Formula & Case & Functional & R(H-F) in the transition-state geometry, new bond [Å] & Transition-state interatomic distance of the H–Al bond broken in the reaction, smaller of two values [Å] & R(H-Al) in the transition-state geometry, longer of the two bonds broken [Å] & R(F-Al) in the transition-state geometry, bond broken [Å] & Lower bound on ν‡ (imaginary mode, absolute value) [cm-1] \\
\hline
bare Al(111) & reaction F* + H* → HF (ligand's removal by adsorbed hydrogen; following HF → F* + H*), 1.10 nm² cell & r2SCAN+rVV10 & 1.14 & 2.27 & 2.27 & 1.92 & 897 \\